With HSE06 on r2SCAN geometries, we obtain for an O atom (bonded to 2 In and 1 Ga at 1.82 to 2.15 Å) in low-density amorphous structure of InGaZnO<sub>4</sub> at 5.24 grams per cubic centimetre (quenched sample no. 5, free of defects) (remark: such values missed their lab check; a learned potential made the glass) a quadrupole coupling C_Q of ¹⁷O of 4.30 MHz.